Calculated properties

DFT-PBEsol run on corundum-type Ti₂O₃ [R3̄c] finished: calculated density = 4.665 g/cc, avg. NN distance rNN = 2.002 Å, lattice constant a = 5.050 Å, lattice constant c = 13.90 Å, average of the 6 shortest interatomic distances from the Ti site = 2.031 Å [expt.: density = 4.574 g/cm³ (corundum, 298 K, X-ray diffraction), a = 5.149, c = 13.642 Å (corundum, 298 K)]
DFT-PBEsol run on NiSb [F-43m] finished: calculated density = 6.757 g/cc, avg. NN distance rNN = 2.433 Å, lattice constant a = 5.619 Å, minimum distance from Ni to any other atom = 2.433 Å [expt.: NiSb (hexagonal, P63/mmc): density = 8.23 g/cm³]
DFT-PBE run on fcc In finished: calculated density = 6.936 g/cc, avg. NN distance rNN = 3.387 Å, lattice constant a = 4.791 Å, average of the 12 shortest interatomic distances from the In site = 3.387 Å [expt.: In (A6, I4/mmm): density = 7.31 g/cm³ (298 K)]
DFT-PBEsol run on Hg₃Zn₃S₅Se [P3m1] finished: calculated density = 6.303 g/cc, avg. NN distance rNN = 2.387 Å, lattice constant a = 3.994 Å, lattice constant c = 19.78 Å, average of the 4 shortest interatomic distances from the Hg site = 2.529 Å
DFT-PBE run on cubic HfO₂ finished: calculated density = 10.59 g/cc, avg. NN distance rNN = 2.205 Å, lattice constant a = 5.092 Å, minimum distance from Hf to any other atom = 2.205 Å [expt.: density = 10.43 g/cm³ (cubic), a = 5.115 Å (fluorite)]
DFT-PBE run on lead strontium titanium oxide PbSrTi₂O₆ [P4mm] finished: calculated density = 6.397 g/cc, avg. NN distance rNN = 2.048 Å, lattice constant a = 3.928 Å, average of the 12 shortest interatomic distances from the Pb site = 2.844 Å
DFT-PBE run on rock-salt BaTe [Fm3̄m], +2.4% uniaxial strain along [001] finished: calculated density = 4.851 g/cc, avg. NN distance rNN = 3.534 Å, d_min(Ba–first shell) = 3.534 Å, longest Ba bond length in the first coordination shell = 3.630 Å, average Poisson strain = -0.282 % [expt.: unstrained BaTe (Fm-3m): density = 5.13 g/cm³ (298 K)]
DFT-PBEsol run on strontium bismuth niobium oxide Sr₂BiNbO₆ [Pmm2] finished: calculated density = 5.718 g/cc, avg. NN distance rNN = 2.084 Å, lattice constant a = 3.977 Å, b = 7.820 Å, lattice constant c = 5.351 Å, average of the 8 shortest interatomic distances from the Sr site = 2.758 Å
DFT-PBEsol run on molybdenum tungsten oxide MoWO₄ [Cmmm] finished: calculated density = 8.712 g/cc, avg. NN distance rNN = 1.963 Å, lattice constant a = 6.967 Å, b = 6.992 Å, lattice constant c = 2.690 Å, average of the 6 shortest interatomic distances from the Mo site = 2.019 Å
r2SCAN+D3(BJ) run on InB₅N₄P₂ [Amm2] finished: calculated density = 3.141 g/cc, avg. NN distance rNN = 1.583 Å, lattice constant a = 5.900 Å, b = 2.804 Å, lattice constant c = 18.34 Å, average of the 2 shortest interatomic distances from the In site = 1.992 Å
DFT-PBE run on NaOH [P4/nmm] finished: calculated density = 1.494 g/cc, avg. NN distance rNN = 1.429 Å, lattice constant a = 4.365 Å, minimum distance from Na to any other atom = 2.344 Å [expt.: NaOH (Cmcm): density = 2.03 g/cm³]
DFT-PBEsol run on Y2PdZnSn4 [P4/mmm] finished: calculated density = 7.857 g/cc, avg. NN distance rNN = 3.093 Å, lattice constant a = 4.490 Å, lattice constant c = 8.644 Å, average of the 12 shortest interatomic distances from the Zn site = 3.167 Å
PBE+D3(BJ) run on CdCl2 [P-4m2] finished: calculated density = 3.546 g/cc, avg. NN distance rNN = 2.492 Å, lattice constant a = 4.045 Å, minimum distance from Cd to any other atom = 2.492 Å [expt.: CdCl2 (R-3m): density = 4.05 g/cm³ (given as relative density)]
PBE+D3(BJ) run on zinc mercury iodide ZnHgI₄ [P4̄m2] finished: calculated density = 5.649 g/cc, avg. NN distance rNN = 2.741 Å, lattice constant a = 4.256 Å, lattice constant c = 12.55 Å, average of the 4 shortest interatomic distances from the Zn site = 2.650 Å
DFT-PBEsol run on tin cadmium zinc oxide SnCd₂ZnO₄ [P3m1] finished: calculated density = 6.356 g/cc, avg. NN distance rNN = 2.124 Å, lattice constant a = 3.471 Å, lattice constant c = 11.84 Å, average of the 4 shortest interatomic distances from the Sn site = 2.269 Å
DFT-PBE run on GeCSe4 [Cc] finished: calculated density = 4.060 g/cc, avg. NN distance rNN = 2.124 Å, lattice constant a = 13.11 Å, b = 9.068 Å, lattice constant c = 5.853 Å, angle between the a and c axes of the conventional cell = 109.7 deg
DFT-PBEsol run on cesium tantalum niobium oxide Cs₂TaNbO₆ [P4/mmm] finished: calculated density = 7.667 g/cc, avg. NN distance rNN = 2.218 Å, lattice constant a = 4.098 Å, lattice constant c = 8.197 Å, average of the 12 shortest interatomic distances from the Cs site = 2.898 Å
DFT-PBEsol run on Ti₂V₂CN [I4̄m2] finished: calculated density = 5.279 g/cc, avg. NN distance rNN = 1.978 Å, lattice constant a = 4.081 Å, lattice constant c = 8.449 Å, average of the 3 shortest interatomic distances from the V site = 2.018 Å
DFT-PBE run on HfGeO₄ [P2/c] finished: calculated density = 8.164 g/cc, avg. NN distance rNN = 1.921 Å, lattice constant c = 5.043 Å, average of the 6 shortest interatomic distances from the Ge site = 1.932 Å
DFT-PBEsol run on Pb2ZnS2Se [P3m1] finished: calculated density = 7.519 g/cc, avg. NN distance rNN = 2.778 Å, lattice constant a = 3.996 Å, lattice constant c = 9.945 Å, average of the 6 shortest interatomic distances from the Zn site = 2.656 Å
DFT-PBEsol run on zirconium nitride Zr₃N₄ [Fd3̄m] finished: calculated density = 5.848 g/cc, avg. NN distance rNN = 2.122 Å, lattice constant a = 9.081 Å, mean first-shell distance ⟨R⟩ for the Zr site = 2.173 Å [expt.: Zr3N4 (phase not stated): density = 5.9 g/cm³]
DFT (LDA) run on ZnIn₂SiO₆ [I4/m] finished: calculated density = 6.952 g/cc, avg. NN distance rNN = 1.852 Å, lattice constant a = 5.323 Å, lattice constant c = 7.066 Å, average of the 6 shortest interatomic distances from the Zn site = 2.049 Å
DFT-PBE run on FeCoNi2Si8 [P4mm] finished: calculated density = 4.845 g/cc, avg. NN distance rNN = 2.307 Å, lattice constant a = 3.801 Å, lattice constant c = 10.84 Å, average of the 8 shortest interatomic distances from the Fe site = 2.318 Å
DFT-PBE run on InAlO3 [R32] finished: calculated density = 5.778 g/cc, avg. NN distance rNN = 1.991 Å, lattice constant a = 5.240 Å, lattice constant c = 13.76 Å, average of the 6 shortest interatomic distances from the In site = 2.205 Å